Within HSE06 on r2SCAN geometries, InAs:Sn (F-43m, [Sn] = 1.1×10²¹ cm⁻³, 6.25% of the As sublattice) (periodic doping, neutral charge state, lattice vectors held at pristine r2SCAN+rVV10 values, SOC off) (remark: not checked against measurements) is found to have an energy shift of the top of the valence band on doping, with the cores of the host atoms lined up of 0.318 eV, an unfolded spectral weight of the valence band maximum of 81 %, a Sn character of the VBM of 15 %, an EC(doped) − EC(undoped) with the host cores aligned of 0.195 eV, an unfolded spectral weight of the conduction band minimum of 95 % and a proportion of the CBM wavefunction residing on Sn of 2.8 %.

Within RPBE, Cu substituting for Al at the coincidence interface of RuAl(110) with Si-terminated 3C-SiC(111) (one solute atom per 1.64 nm², matched at 13:20 surface cells, rotated by 16.1°, SiC strained by 0.8% and -1.3%) (remark: the same calculation in r2SCAN missed its lab check; an idealized interface, with no sites tried inside the SiC; includes a transfer of charge that parted faces wouldn't have) is found to have an effect of solute on work of separation, per solute atom, Rice-Wang (positive = cohesion-enhancing, negative = embrittling), SiC-side fracture surface carrying the solute of 1.68 eV.

Within LAK on r2SCAN geometries, an O atom (bonded to 2 In and 1 Ga; 3.10 Å from the defect) at interstitial H (charge -1; as H on metal; nearest metals In at 1.8 Å, Ga at 2.3 Å, In at 2.9 Å, In at 2.9 Å and In at 3.7 Å) in amorphous In-Ga-Zn oxide (In:Ga:Zn = 10:1:1) (remark: such values missed their lab check; a learned potential made the glass; usually not the lowest form at this charge) is found to have a ¹⁷O quadrupolar coupling constant C_Q of 4.84 MHz.

The Ge_Al–Mg_Al complex in wurtzite aluminium nitride in P63mc, no. 186 (charge +1, spin 1/2, about Cs symmetry, nucleus: N with 3 Al at 1.91 Å and 1 Mg at 2.20 Å, with the most spin) was studied in DD-PBE0 on HSE06 geometries, where its isotropic hyperfine parameter A_iso of ¹⁴N equals 16.0 MHz, its axial part b of the ¹⁴N hyperfine interaction (A∥ = a_iso + 2b) equals 30.7 MHz, its ¹⁴N quadrupole coupling constant e²qQ/h equals 5.16 MHz and its net spin within the atom's Voronoi cell equals 0.648 electrons.

Within HSE06 (relaxed in HSE06) + transition-state theory with r2SCAN prefactors, interstitial H in amorphous In-Ga-Sn oxide (In:Ga:Sn = 4:1:1) (155-atom sample no. 2) (remark: a learned potential made the glass; the activation energy is too high, to judge by measurements on In-Ga-Zn oxides) is found to have an effective activation energy of defect diffusion, charge state +1, 100 to 400 °C of 1.14 eV and a log₁₀(D₀ / cm² s⁻¹) for charge state +1, 100–400 °C of -2.0.

The point defect N_i in 3C-carborundum (spin magnetic moments of 1 and 0 μB in charge states +2 and +1, respectively) was studied in r2SCAN (remark: the spin is unsure; a lower electronic state was found; this method missed its lab check), where its (+2/+1) double donor level above the valence band equals 0.14 eV and its (+2/+1) double donor level below the conduction band equals 1.58 eV.

the reaction Ti(N(CH3)2)2Cl2* → Ti(CH3NCH2)(N(CH3)2)Cl2* + H* on Al-terminated Al3Ti(110) precovered with 7.1 CH3 per nm² (slab cell with a surface area of 1.4 nm²) was studied in rev-vdW-DF2 (remark: this method missed its lab check on clean surfaces' barriers; the layer has a lower arrangement that the search missed; the program warned about an electronic state; the search may have missed a lower arrangement of the layer; the layer is metastable), where its TS energy vs. gas-phase reactant equals 1.41 eV.

Within r2SCAN-D4//ωB97X-D3(BJ), the gas-phase reaction e + Co(CF3)(CO)4 → CF3⁺ + Co(CO)4 + 2e (remark: not checked against measurements; the double hybrid and the other functionals disagree) is found to have a thermodynamic threshold energy at 0 K of 11.22 eV.

Within HSE06 ΔSCF on r2SCAN+rVV10 geometries, a C atom (bonded to 3 H and C) of intact adsorbed BuPO3H2 on anatase TiO2(001) hydroxylated to 4.7 terminal OH groups/nm² (surface coverage 0.78 nm⁻²) (remark: its lab check passed, but had no case like this; the real surface's full reconstruction is left out) is found to have a C 1s core-level binding energy (CLBE, from the surface's pre-adsorption vacuum level, aligned to one measured peak) of 290.35 eV.

Within TASK on r2SCAN geometries, GaAs (space group F-43m) doped with 3.4×10²⁰ cm⁻³ Y occupying 1.56% of the Ga sublattice (neutral dopants on a regular lattice, r2SCAN cell of the dopant-free crystal, SOC off) (remark: not checked against measurements) is found to have a free carriers per dopant in the host bands of 0.00.

Cd solute in cubic elemental tantalum (Ta) in Im-3m, no. 229 was studied in RPBE on r2SCAN geometries (remark: the same calculation in r2SCAN missed its lab check on differences between solutes), where its equilibrium vacancy-mechanism diffusion activation energy Q, measured from its lowest-energy site equals 3.55 eV.

the dissociation of CH4* into CH3* and H* on the Si-terminated NbSi2(10-12) surface precovered with 15.6 Si atoms/nm² (slab cell with a surface area of 1.53 nm²) was studied in optB88-vdW//rev-vdW-DF2 (remark: the same calculation in rev-vdW-DF2 missed its lab check on clean surfaces' barriers; the layer has a lower arrangement that the search missed; the layer is metastable), where its TS energy vs. gas-phase reactant equals 1.76 eV and its change in transition-state energy from the clean surface, with both energies relative to the gas equals 0.76 eV.

An O atom (bonded to 2 In and 2 Zn; 3.27 Å from the defect) at an O vacancy (charge 0; the missing O was bonded to 3 In and 1 Zn; nearest metals Zn at 1.9 Å, In at 1.9 Å, In at 2.1 Å, In at 2.3 Å and Ga at 3.3 Å) in amorphous multicomponent oxide with In, Ga and Zn cations in a mole ratio of 2:1:3 was studied in LAK on r2SCAN geometries (remark: such values missed their lab check; a learned potential made the glass), where its ¹⁷O quadrupolar coupling constant C_Q equals 1.04 MHz.

Within r2SCAN, an O atom (bonded to 4 In at 2.14 to 2.33 Å) in indium gallium oxide (amorphous, 3 In per 1 Ga) (quenched sample no. 8, free of defects) (remark: such values missed their lab check; a learned potential made the glass) is found to have a ¹⁷O quadrupolar coupling constant C_Q of 1.22 MHz and a ηQ of 0.66.

An O atom (bonded to C and Si; accepting an H bond from O; one of 3 alike) of intact adsorbed (3-aminopropyl)triethoxysilane on SiO2 (amorphous, dried, strained and exposed Si, free OH: 1.4/nm²) (surface coverage 0.69 nm⁻²) was studied in PBEsol ΔSCF on r2SCAN+rVV10 geometries (remark: not checked against measurements; one small patch, and a learned potential made the glass; the surface is metastable, as it has a lower form), where its core-level O 1s binding-energy shift (relative to O bonded to C and Si in gaseous APTES) equals 0.83 eV.

Sc,V-codoped polar orthorhombic Hf0.5Zr0.5O2 (Pca2₁) with 9.38% Sc and 9.38% V on the cation sites (stress-free, one Hf13Zr13Sc3V3O64 SQS, monodomain, 1 = long axis, 3 = polarization direction with fluorite as the nonpolar reference) was studied in PBEsol (remark: not checked against measurements; uncertain, as one strain is very soft), where its piezoelectric tensor component d31 equals -3.8 pm/V, its piezoelectric tensor component d32 equals -0.1 pm/V, its piezoelectric tensor component d15 equals -62.4 pm/V and its piezoelectric tensor component d24 equals -19.7 pm/V.

An O atom (bonded to 4 Zn; 3.22 Å from the defect) at an O vacancy holding one H (charge -1; as H on metal; the missing O was bonded to 2 In and 2 Zn; nearest metals Zn at 2.1 Å, In at 2.2 Å, In at 2.3 Å, Zn at 2.8 Å and Zn at 3.0 Å) in indium zinc oxide (amorphous, 1 In per 3 Zn) was studied in LAK on r2SCAN geometries (remark: such values missed their lab check; a learned potential made the glass; it may ionize in a larger cell; metals trap two of the electrons, and in HSE06 such forms are almost never as stable as charge +1), where its ¹⁷O quadrupolar coupling constant C_Q equals -1.36 MHz.

An In atom (neighbours O at 2.08, 2.08, 2.11, 2.12 and 2.25 Å; nearest metal Zn at 3.07 Å; 2.55 Å from the defect) at interstitial H (charge +1; as a hydroxyl; nearest metals In at 2.5 Å, In at 2.6 Å, In at 2.7 Å, Ga at 2.7 Å and Zn at 3.0 Å) in amorphous multicomponent oxide with In, Ga and Zn cations in a mole ratio of 5:1:6 was studied in LAK on r2SCAN geometries (remark: such values missed their lab check, which had only other elements; a learned potential made the glass), where its ¹¹⁵In nuclear quadrupole coupling constant (C_Q) equals 166 MHz and its ηQ equals 0.85.

Within RPBE//rev-vdW-DF2, the conversion of adsorbed CH2 and adsorbed oxygen into adsorbed CH and adsorbed OH on Ir(100) (remark: not checked against measurements) is found to have a surface reaction energy ΔE, each adsorbate in its own cell of -0.79 eV.

Within r2SCAN on HSE06 geometries, the Fe_Ga–Sc_Ga complex in hexagonal gallium mononitride (charge 0, spin 5/2, about C1 symmetry, nucleus: Ga with 4 N at 1.94 to 1.95 Å, 3.16 Å from the atom with the most spin, mean of 2 alike) (remark: the isotropic part lacks core polarization; in a test radical the isotropic part was over 25% off the all-electron value) is found to have a ⁶⁹Ga isotropic hyperfine coupling of 7.51 MHz and an anisotropic part (A∥ − a_iso)/2 of the ⁶⁹Ga hyperfine interaction of 0.99 MHz.

thermal ALD of Ni2Al3 on Al-terminated Ni2Al3(10-11) from Ni(Me-amd)2, then Al(CH3CH(CH2)CH3)3 (doses: 10 Pa for 2 s then 100 Pa for 10 s, with 5 s purges, Me-amd: N,N'-dimethylacetamidinate) was studied in a mean-field microkinetic model on r2SCAN+rVV10//rev-vdW-DF2 (worse than guessing on published processes) (remark: this model missed its lab check; growth from the precursor alone may be false; the precursor already loosens a ligand as it lands; the model has no sink for the precursor's carbon, so any that stays limits growth; saturation is unsure, as dense layers rebuild the surface; no growth of Ni2Al3, with solid AlN favoured; that may be false, as this functional puts deposition too far uphill; the co-reactant alone keeps depositing its own metal; not yet steady), where its net Al loading per cycle at T = 100 °C equals 0.00 atoms/nm² and its net Ni loading per cycle at T = 100 °C equals 0.00 atoms/nm².

the aqueous equilibrium [Pt(C3H3O4)(H2O)3]⁺ ⇌ [Pt(C3H2O4)(H2O)2] + H2O + H⁺ (ligand, in any protonation state: malonate) was studied in ωB97M-V/C-PCM//B3LYP-D4 with no outer waters and a literature proton hydration energy (remark: the same calculation in ωB97M-V/SMD missed its lab check; a structure keeps a stray imaginary mode), where its acid dissociation constant (pKa) at 25 °C equals -7.4.

Within PBE0-D3(BJ)/SMD//B3LYP-D4 with no outer waters and a literature proton hydration energy, [Bi(C4H5O6)(H2O)7]²⁺ = [Bi(C4H4O6)(H2O)5]⁺ + 2 H2O + H⁺ (aqueous) (ligand, in any protonation state: L-tartrate) (remark: the same calculation in ωB97M-V/SMD missed its lab check; the method's mean absolute error on like measurements is 4.1 log units) is found to have an acid dissociation constant (pKa) at 25 °C of -3.3.

Within harmonic transition-state theory on RPBE//rev-vdW-DF2, the reaction Ru(acac)2(CO)2* → Ru(acac)(CO)2* + acac* on Ru(10-15) precovered with 1.2 acac per nm² (1.69 nm² cell, acac: acetylacetonate) (remark: DFT didn't follow the whole path; may be too fast, as any rise to the separated fragments isn't counted; the reactant is unbound in this method, so this means little) is found to have a log10 of the rate constant of the forward reaction in s⁻¹ at 200 °C of 13.0, a log10 of the rate constant of the forward reaction in s⁻¹ at 300 °C of 13.1 and a log10 of the rate constant of the forward reaction in s⁻¹ at 400 °C of 13.1.